Relaxed structures from a DFT study of interstitial H at the threading mixed (a+c) dislocation in AlN (P63mc)

They can include metastable forms and reference structures, such as a clean host or a free molecule. Learned potentials proposed many of the starting structures, and made any amorphous part.

The defect in the dipole's cell (Al336HN336, charge +1), relaxed in r2SCAN:
673
Lattice="18.421 -18.8895 1.8583 18.7425 18.8895 -2.6399 0 0 9.9566" pbc="T T T"
N 22.886 11.661 -1.556
N 16.702 11.742 -1.477
Al 27.478 7.258 -1.409
N 19.824 11.7 -1.435
N 15.29 14.502 -1.372
Al 25.93 9.869 -1.275
N 18.453 14.421 -1.257
N 21.544 14.38 -1.291
Al 24.431 7.216 -1.081
Al 13.5 9.934 -1.145
Al 26.069 4.588 -1.037
Al 15.114 7.199 -0.998
Al 22.869 9.878 -1.006
Al 24.452 12.529 -1.029
N 20.372 17.099 -0.985
N 17.285 17.154 -0.976
Al 18.26 7.213 -0.885
Al 21.366 7.204 -0.912
Al 16.653 9.918 -0.944
Al 19.782 9.897 -0.897
Al 15.135 12.65 -0.938
Al 16.84 4.512 -0.796
Al 19.963 4.518 -0.766
Al 23.04 4.523 -0.837
Al 18.293 12.6 -0.803
Al 21.397 12.573 -0.832
Al 24.856 1.852 -0.658
Al 27.892 2.036 -0.731
Al 34.493 0.973 -0.64
Al 31.454 1.198 -0.597
Al 18.69 1.817 -0.574
Al 21.778 1.818 -0.594
Al 16.942 15.331 -0.611
Al 20.056 15.284 -0.586
Al 29.567 -0.483 -0.507
Al 23.593 -0.881 -0.368
Al 26.653 -0.8 -0.368
N 31.845 4.652 -0.313
Al 18.89 18.007 -0.282
Al 25.459 -3.571 -0.093
Al 9.438 0.451 -0.074
Al 33.409 3.695 -0.084
N 30.39 -4.302 -0.007
N 7.093 4.411 -0.014
Al 28.653 -3.498 0.131
Al 6.545 0.776 0.05
Al 3.486 0.865 0.057
Al 27.19 -6.262 0.202
Al 13.181 -3.68 0.231
N 28.981 4.647 0.346
N 8.837 7.096 0.308
Al 5.426 3.535 0.387
N 10.376 4.265 0.483
N 27.435 7.258 0.468
N 10.409 9.912 0.468
Al 30.359 -6.146 0.561
N 8.713 -4.66 0.624
Al 8.619 3.429 0.602
N 25.892 9.888 0.608
Al 11.767 -6.364 0.703
Al 7.196 6.203 0.704
N 11.968 7.111 0.659
N 7.166 -7.267 0.783
Al 30.541 3.861 0.76
N 26.059 4.56 0.843
N 24.414 7.214 0.805
N 13.522 9.941 0.771
N 32.623 -1.594 0.893
Al 29.013 6.42 0.888
N 15.13 7.189 0.915
N 22.846 9.891 0.885
N 24.404 12.565 0.858
Al 10.254 -9.007 0.972
Al 10.268 -3.866 0.99
N 13.684 4.407 0.966
Al 10.365 6.118 1.047
N 18.272 7.207 1.018
N 21.367 7.201 0.984
Al 27.467 9.021 1.035
N 16.663 9.923 0.963
N 19.776 9.906 1.002
N 15.152 12.67 0.972
Al 32.224 -3.421 1.096
N 27.945 1.952 1.14
N 16.862 4.492 1.112
N 19.982 4.504 1.134
N 23.052 4.508 1.056
N 18.279 12.621 1.1
N 21.365 12.599 1.064
Al 8.739 -6.406 1.195
N 5.81 -4.571 1.156
N 24.888 1.823 1.243
Al 11.94 8.965 1.203
N 34.485 1.033 1.267
N 31.433 1.368 1.27
N 12.505 1.607 1.329
N 15.614 1.759 1.316
N 18.714 1.798 1.329
N 21.805 1.8 1.308
Al 25.979 6.353 1.31
N 20.004 15.32 1.314
N 16.899 15.357 1.294
N 29.552 -0.543 1.363
Al 27.613 3.741 1.41
Al 13.56 6.252 1.421
Al 24.404 8.992 1.367
Al 13.52 11.774 1.367
N 7.786 -1.966 1.492
N 20.535 -0.91 1.54
N 23.615 -0.901 1.532
N 26.662 -0.831 1.521
Al 12.166 3.434 1.543
Al 22.927 6.308 1.546
Al 15.078 9.017 1.462
Al 22.903 11.657 1.533
N 4.712 -1.834 1.596
N 11.319 -1.335 1.629
N 14.358 -0.998 1.634
N 17.448 -0.921 1.572
Al 34.252 -0.807 1.602
Al 16.717 6.311 1.599
Al 19.84 6.311 1.636
Al 18.22 9.011 1.581
Al 21.328 8.992 1.55
Al 16.69 11.723 1.593
Al 19.822 11.688 1.644
N 18.841 18.049 1.616
N 22.316 -14.391 1.71
N 19.196 -14.341 1.725
Al 7.373 -3.746 1.719
N 22.355 -3.62 1.745
Al 15.328 3.579 1.72
Al 24.614 3.633 1.651
Al 15.259 14.45 1.689
N 19.253 -3.616 1.759
N 25.486 -3.593 1.815
Al 31.322 -0.536 1.757
N 9.412 0.482 1.789
Al 18.457 3.611 1.779
Al 21.553 3.611 1.759
N 33.381 3.784 1.783
Al 18.433 14.39 1.816
Al 21.531 14.357 1.792
Al 18.832 -17.984 1.941
N 16.136 -14.276 1.883
N 20.929 -11.688 1.873
N 24.078 -11.74 1.934
N 22.551 -9.022 1.94
N 20.945 -6.318 1.881
N 24.071 -6.323 1.926
N 16.18 -3.635 1.865
N 6.553 0.816 1.94
Al 26.48 0.997 1.911
Al 29.574 1.35 1.921
N 17.83 -11.647 1.969
N 19.431 -8.993 1.959
N 17.847 -6.309 1.962
Al 4.38 -3.643 1.971
N 28.665 -3.491 2.016
Al 14.133 0.832 2.01
N 3.502 0.895 1.955
Al 17.206 0.896 1.994
Al 20.292 0.905 1.982
Al 23.383 0.917 1.952
N 16.342 -8.98 2.128
N 25.697 -9.033 2.065
N 27.22 -6.27 2.11
N 13.155 -3.759 2.098
Al 33.04 2 2.061
Al 17.276 17.113 2.1
Al 20.351 17.07 2.092
Al 20.726 -15.299 2.211
N 14.761 -11.613 2.241
N 14.781 -6.34 2.182
Al 19.025 -1.803 2.214
Al 22.108 -1.803 2.194
Al 25.194 -1.768 2.213
Al 28.266 -1.656 2.178
Al 11.173 0.521 2.175
Al 17.657 -15.261 2.293
Al 15.953 -1.824 2.284
Al 9.482 -1.485 2.329
Al 6.333 -1.019 2.273
Al 3.229 -0.926 2.327
N 5.447 3.57 2.293
Al 19.372 -12.582 2.449
Al 22.472 -12.62 2.425
N 13.267 -8.97 2.443
Al 20.822 -4.508 2.384
Al 23.941 -4.502 2.412
Al 12.902 -1.968 2.392
Al 20.985 -9.904 2.513
Al 19.409 -7.199 2.527
Al 22.51 -7.214 2.501
N 30.408 -6.141 2.482
Al 17.747 -4.505 2.455
N 8.632 3.433 2.491
N 30.423 3.733 2.536
Al 16.317 -12.536 2.638
Al 17.902 -9.878 2.617
Al 24.106 -9.936 2.561
Al 25.648 -7.205 2.611
N 11.716 -6.34 2.582
Al 27.115 -4.427 2.563
Al 8.188 1.59 2.647
N 7.223 6.222 2.613
N 11.723 -11.595 2.661
Al 16.348 -7.2 2.691
Al 14.722 -4.548 2.652
Al 5.104 1.74 2.652
Al 2.021 1.799 2.655
Al 27.248 -9.954 2.758
N 10.142 -3.66 2.762
Al 31.976 4.637 2.799
N 28.955 6.389 2.763
Al 14.84 -9.851 2.873
N 10.205 -8.992 2.852
Al 28.801 -7.13 2.874
N 27.42 8.996 2.918
Al 13.289 -12.485 3.028
Al 13.298 -7.201 3.006
N 32.165 -3.435 2.976
Al 7.098 4.371 3.048
N 10.421 6.121 2.97
N 8.685 -6.359 3.073
Al 11.702 -4.549 3.097
Al 30.434 -4.313 3.08
N 11.975 8.956 3.12
N 25.931 6.316 3.196
Al 11.789 -9.844 3.261
N 27.53 3.665 3.276
N 13.587 6.239 3.332
N 24.369 8.972 3.256
N 13.544 11.788 3.283
Al 10.261 -7.239 3.443
N 12.147 3.446 3.435
Al 29.069 4.654 3.426
N 22.891 6.282 3.44
Al 8.809 7.081 3.369
N 15.095 9.017 3.373
N 21.311 8.984 3.447
N 22.886 11.661 3.423
N 34.215 -0.768 3.497
N 24.559 3.591 3.543
N 16.714 6.298 3.504
N 19.818 6.293 3.536
N 18.218 9.012 3.484
Al 10.382 9.902 3.53
N 16.7 11.745 3.501
N 19.823 11.7 3.544
N 7.274 -3.663 3.585
N 31.32 -0.537 3.618
N 15.307 3.559 3.626
Al 10.424 4.292 3.569
Al 27.476 7.259 3.566
N 15.283 14.513 3.607
Al 8.83 -4.62 3.741
N 18.426 3.586 3.683
N 21.511 3.578 3.658
Al 11.951 7.119 3.719
Al 25.929 9.869 3.702
N 18.452 14.422 3.721
N 21.543 14.38 3.687
N 18.841 -17.95 3.842
N 26.458 0.957 3.822
N 29.537 1.278 3.802
Al 13.499 9.936 3.832
Al 7.213 -7.249 3.88
N 4.312 -3.598 3.863
N 14.107 0.798 3.906
N 17.172 0.863 3.894
N 20.255 0.872 3.883
N 23.347 0.881 3.856
N 33.007 2.051 3.943
Al 26.066 4.586 3.937
Al 24.43 7.217 3.896
Al 24.452 12.529 3.949
Al 32.642 -1.671 3.985
Al 13.661 4.449 4.027
Al 15.114 7.2 3.98
Al 16.652 9.92 4.034
Al 22.868 9.878 3.972
Al 15.133 12.656 4.04
N 20.37 17.098 3.994
N 17.279 17.153 4.004
N 20.74 -15.272 4.113
N 18.988 -1.835 4.113
N 22.077 -1.833 4.096
N 25.172 -1.802 4.117
N 28.234 -1.714 4.064
N 11.154 0.552 4.05
Al 23.038 4.522 4.142
Al 18.26 7.214 4.093
Al 21.365 7.205 4.066
Al 19.782 9.897 4.081
Al 21.397 12.573 4.146
N 17.659 -15.228 4.187
N 15.914 -1.862 4.18
N 9.426 -1.385 4.233
N 6.274 -0.966 4.175
N 3.172 -0.88 4.228
Al 27.929 2.025 4.241
Al 16.84 4.513 4.182
Al 19.962 4.518 4.212
Al 18.293 12.601 4.176
N 19.37 -12.562 4.345
N 22.484 -12.597 4.328
Al 5.824 -4.593 4.253
N 17.706 -4.532 4.349
N 20.795 -4.529 4.284
N 23.928 -4.522 4.32
N 12.884 -2.022 4.271
Al 29.601 -0.567 4.341
Al 34.484 0.975 4.338
Al 31.382 1.242 4.333
Al 24.861 1.853 4.323
N 20.979 -9.896 4.413
N 19.386 -7.207 4.423
N 22.503 -7.22 4.405
Al 12.506 1.673 4.399
Al 15.597 1.79 4.39
Al 18.69 1.818 4.404
Al 21.78 1.819 4.385
Al 16.941 15.331 4.369
Al 20.055 15.284 4.392
N 16.301 -12.511 4.523
N 17.881 -9.87 4.509
N 24.116 -9.929 4.469
N 25.659 -7.216 4.524
N 14.662 -4.583 4.535
N 27.115 -4.46 4.48
N 8.136 1.652 4.538
Al 17.365 -17.041 4.572
N 16.307 -7.21 4.579
Al 7.734 -2.042 4.591
Al 17.431 -0.895 4.649
Al 20.513 -0.891 4.617
Al 23.594 -0.88 4.61
Al 26.668 -0.813 4.599
N 1.972 1.842 4.554
N 5.06 1.787 4.551
N 27.276 -9.961 4.675
Al 4.684 -1.868 4.674
Al 11.291 -1.212 4.724
Al 14.344 -0.953 4.71
N 31.932 4.747 4.655
Al 18.886 18.006 4.697
Al 19.243 -14.372 4.807
Al 22.342 -14.419 4.784
N 14.804 -9.85 4.758
N 28.834 -7.144 4.793
Al 19.239 -3.596 4.838
Al 22.333 -3.602 4.818
N 13.253 -12.482 4.901
N 13.241 -7.227 4.89
Al 16.18 -3.606 4.949
Al 25.459 -3.574 4.884
Al 9.438 0.45 4.904
Al 33.426 3.709 4.885
Al 16.216 -14.306 4.977
Al 24.075 -11.753 5.003
Al 20.948 -11.7 4.951
Al 19.446 -8.988 5.041
Al 22.547 -9.02 5.014
Al 17.855 -6.292 5.045
Al 20.938 -6.305 4.959
Al 24.052 -6.312 4.999
N 11.619 -4.627 4.965
N 30.383 -4.288 4.972
Al 6.545 0.775 5.028
Al 3.486 0.865 5.035
N 7.093 4.41 4.964
Al 17.874 -11.655 5.056
N 11.742 -9.865 5.142
Al 25.676 -9.036 5.132
Al 28.642 -3.491 5.105
Al 16.376 -8.969 5.215
Al 27.189 -6.264 5.176
Al 13.181 -3.679 5.209
Al 14.832 -11.614 5.328
N 10.203 -7.27 5.323
Al 14.804 -6.314 5.276
N 28.956 4.711 5.289
N 8.838 7.094 5.287
Al 5.428 3.534 5.365
N 27.423 7.28 5.446
N 10.41 9.909 5.446
Al 13.315 -8.972 5.537
Al 30.357 -6.141 5.536
N 10.377 4.265 5.461
N 8.713 -4.66 5.602
Al 8.62 3.429 5.58
Al 30.571 4.086 5.627
N 11.969 7.11 5.637
N 25.888 9.895 5.587
Al 11.767 -6.363 5.681
Al 7.196 6.202 5.682
N 13.522 9.939 5.749
Al 11.789 -11.605 5.758
N 7.166 -7.267 5.761
N 26.055 4.568 5.818
N 24.411 7.217 5.783
N 24.402 12.567 5.836
Al 10.253 -9.006 5.948
N 32.591 -1.57 5.898
N 13.684 4.406 5.945
Al 29.002 6.465 5.86
N 15.13 7.188 5.893
N 16.662 9.923 5.941
N 22.845 9.893 5.864
N 15.151 12.67 5.949
Al 10.268 -3.866 5.966
N 23.054 4.508 6.035
Al 10.365 6.117 6.026
N 18.272 7.207 5.996
N 21.366 7.202 5.962
Al 27.462 9.036 6.015
N 19.776 9.906 5.98
N 21.364 12.6 6.043
N 5.81 -4.571 6.134
Al 32.215 -3.409 6.081
N 16.863 4.492 6.09
N 19.984 4.504 6.113
N 18.279 12.621 6.078
Al 8.739 -6.406 6.172
N 34.491 1.024 6.241
N 31.397 1.367 6.249
N 24.916 1.826 6.224
N 28.063 1.97 6.15
Al 11.941 8.963 6.182
N 29.545 -0.746 6.251
H 29.004 0.128 6.295
N 12.506 1.607 6.307
N 15.616 1.759 6.294
N 18.717 1.798 6.307
N 21.815 1.801 6.287
Al 25.975 6.362 6.287
Al 24.401 8.995 6.345
Al 13.521 11.77 6.345
N 20.003 15.32 6.293
N 16.898 15.357 6.273
Al 27.617 3.772 6.363
Al 13.56 6.252 6.4
Al 15.078 9.016 6.44
N 17.313 -16.998 6.47
N 7.786 -1.966 6.47
N 20.539 -0.908 6.518
N 23.625 -0.898 6.509
N 26.706 -0.836 6.504
Al 12.166 3.434 6.521
Al 22.926 6.309 6.524
Al 21.328 8.992 6.529
Al 22.902 11.658 6.511
N 4.712 -1.834 6.575
N 11.32 -1.334 6.607
N 14.359 -0.997 6.612
N 17.45 -0.92 6.55
Al 34.242 -0.81 6.583
Al 24.619 3.636 6.63
Al 16.718 6.311 6.577
Al 19.84 6.311 6.614
Al 18.22 9.011 6.559
Al 16.69 11.723 6.57
Al 19.821 11.688 6.623
N 18.836 18.049 6.594
N 22.318 -14.391 6.688
N 19.202 -14.34 6.703
Al 7.373 -3.746 6.697
N 19.255 -3.613 6.737
N 22.357 -3.617 6.722
Al 15.328 3.579 6.698
Al 21.556 3.611 6.737
Al 15.259 14.447 6.669
N 16.182 -3.633 6.843
N 25.492 -3.592 6.794
Al 31.28 -0.473 6.753
N 9.412 0.483 6.767
Al 18.458 3.611 6.757
N 33.375 3.769 6.756
Al 18.432 14.391 6.795
Al 21.53 14.358 6.77
Al 18.83 -17.984 6.918
N 16.156 -14.268 6.862
N 20.932 -11.687 6.851
N 24.079 -11.741 6.912
N 17.839 -11.642 6.947
N 19.435 -8.99 6.938
N 22.552 -9.021 6.918
N 17.851 -6.304 6.94
N 20.947 -6.316 6.86
N 24.072 -6.322 6.905
Al 4.38 -3.643 6.949
N 6.553 0.816 6.918
N 3.502 0.895 6.933
Al 23.398 0.92 6.929
Al 26.527 1.007 6.879
N 25.695 -9.037 7.043
N 28.66 -3.533 7.013
Al 14.133 0.832 6.989
Al 17.208 0.897 6.972
Al 20.298 0.906 6.96
Al 33.051 1.983 7.013
N 16.352 -8.969 7.105
N 27.216 -6.284 7.087
N 13.156 -3.757 7.076
Al 29.791 1.985 7.114
Al 17.267 17.114 7.077
Al 20.348 17.07 7.07
Al 20.729 -15.3 7.189
N 14.788 -11.581 7.213
N 14.784 -6.336 7.16
Al 19.028 -1.801 7.192
Al 22.114 -1.799 7.172
Al 25.205 -1.76 7.185
Al 28.248 -1.74 7.227
Al 11.173 0.521 7.153
Al 17.665 -15.261 7.271
Al 15.955 -1.823 7.262
Al 9.483 -1.486 7.308
Al 6.333 -1.019 7.251
Al 3.228 -0.926 7.306
N 5.447 3.57 7.272
Al 19.376 -12.581 7.427
Al 22.473 -12.621 7.404
N 13.273 -8.962 7.421
Al 17.748 -4.502 7.433
Al 20.823 -4.506 7.362
Al 23.942 -4.499 7.39
Al 12.903 -1.966 7.37
N 30.399 3.746 7.399
Al 20.986 -9.903 7.492
Al 24.105 -9.937 7.54
Al 19.411 -7.197 7.505
Al 22.511 -7.213 7.479
N 30.409 -6.149 7.458
Al 27.105 -4.454 7.547
N 8.632 3.433 7.47
Al 16.327 -12.529 7.613
N 11.734 -11.577 7.642
Al 17.906 -9.874 7.594
Al 25.645 -7.211 7.59
N 11.716 -6.337 7.56
Al 14.723 -4.545 7.629
Al 8.188 1.59 7.625
Al 5.104 1.74 7.63
Al 2.021 1.799 7.633
N 7.223 6.222 7.592
Al 27.248 -9.956 7.737
Al 16.352 -7.193 7.669
N 10.141 -3.658 7.739
N 28.96 6.381 7.742
N 10.203 -8.985 7.83
Al 31.988 4.605 7.787
Al 14.852 -9.831 7.852
Al 28.801 -7.136 7.852
N 10.42 6.12 7.948
N 27.422 8.995 7.898
Al 13.327 -12.421 8.007
Al 13.3 -7.194 7.984
N 32.161 -3.439 7.957
Al 7.098 4.371 8.027
N 8.684 -6.356 8.052
Al 11.703 -4.546 8.074
Al 30.436 -4.33 8.063
N 11.975 8.955 8.098
Al 11.791 -9.827 8.237
N 27.543 3.678 8.237
N 25.933 6.316 8.174
N 24.369 8.972 8.234
N 13.587 6.238 8.31
Al 8.809 7.081 8.347
N 13.545 11.784 8.262
Al 10.261 -7.234 8.422
N 12.146 3.446 8.413
Al 29.072 4.669 8.448
N 22.892 6.282 8.419
N 15.095 9.015 8.351
N 21.311 8.984 8.425
N 34.201 -0.768 8.474
N 24.564 3.592 8.521
Al 10.424 4.292 8.547
N 16.714 6.297 8.483
N 19.819 6.293 8.514
N 18.219 9.011 8.462
Al 10.382 9.901 8.509
N 7.274 -3.662 8.563
N 31.266 -0.539 8.612
N 15.307 3.558 8.604
N 21.513 3.578 8.636
Al 8.83 -4.617 8.719
N 18.426 3.586 8.661
Al 11.951 7.119 8.697
N 18.842 -17.951 8.819
N 4.311 -3.597 8.841
N 23.345 0.88 8.83
N 26.454 0.956 8.776
Al 7.211 -7.244 8.859
Al 32.615 -1.676 8.94
N 14.107 0.798 8.884
N 17.172 0.863 8.872
N 20.254 0.872 8.861
N 29.59 1.392 8.852
N 33.021 2.041 8.896
N 11.154 0.552 9.029
Al 13.66 4.448 9.006
N 20.74 -15.272 9.092
N 18.988 -1.836 9.091
N 22.077 -1.833 9.073
N 25.173 -1.8 9.087
N 28.254 -1.686 9.095
N 17.658 -15.231 9.167
Al 5.823 -4.591 9.232
N 12.883 -2.022 9.249
N 15.914 -1.863 9.158
N 9.426 -1.384 9.211
N 6.274 -0.965 9.154
N 3.17 -0.879 9.206
N 19.368 -12.563 9.324
N 22.483 -12.597 9.306
N 17.705 -4.533 9.328
N 20.795 -4.529 9.262
N 23.929 -4.52 9.297
N 20.978 -9.896 9.392
N 24.116 -9.929 9.447
N 19.385 -7.208 9.401
N 22.503 -7.22 9.383
Al 12.506 1.673 9.377
Al 15.597 1.79 9.369
Al 17.367 -17.044 9.55
N 16.294 -12.517 9.501
N 17.878 -9.872 9.487
N 25.659 -7.215 9.503
N 14.661 -4.584 9.514
N 27.115 -4.458 9.46
N 8.136 1.652 9.516
N 1.972 1.842 9.532
N 5.06 1.787 9.53
N 16.305 -7.214 9.558
Al 7.734 -2.041 9.569
Al 17.43 -0.896 9.628
Al 20.512 -0.891 9.596
N 27.276 -9.961 9.653
N 14.8 -9.861 9.739
Al 4.682 -1.867 9.652
Al 11.291 -1.212 9.702
Al 14.344 -0.954 9.688
Al 19.241 -14.374 9.785
Al 22.341 -14.419 9.762
N 28.833 -7.145 9.771
Al 19.238 -3.597 9.816
Al 22.332 -3.602 9.796
N 13.244 -12.511 9.887
Al 20.946 -11.7 9.929
N 13.241 -7.229 9.868
Al 20.937 -6.306 9.937
N 11.619 -4.627 9.943
Al 16.179 -3.607 9.928
Al 16.211 -14.313 9.953
Al 24.075 -11.753 9.981
Al 17.87 -11.659 10.034
Al 19.444 -8.989 10.019
Al 22.546 -9.02 9.992
Al 17.853 -6.294 10.025
Al 24.052 -6.311 9.977
N 11.742 -9.868 10.118
Al 25.676 -9.035 10.111
Al 16.373 -8.974 10.196
Al 14.827 -11.626 10.317
N 10.203 -7.271 10.301
Al 14.803 -6.315 10.255
Al 13.314 -8.973 10.517
Al 11.79 -11.605 10.742
N 17.316 -16.999 11.447
